{"compound": "Na atom dissolved interstitially in amorphous SrTiO3", "system": "charge +1, mean over cells", "method": "RPA on r2SCAN's orbitals", "remark": "not checked against measurements; a learned potential made the glass; from 1 of 2 cells", "barrier change versus r2SCAN for 10 Å migration from the most stable site [eV]": 0.03}